Task: estimate the PBEsol+DMFT result for Pt7Pd [No. 225] ((001) in-plane biaxial strain of +0.75%).
Answer: largest screened d-shell local moment in the paramagnetic phase 0.103 Bohr magnetons, max. instantaneous d moment 0.762 Bohr magnetons and quasiparticle mass enhancement 1/Z 1.020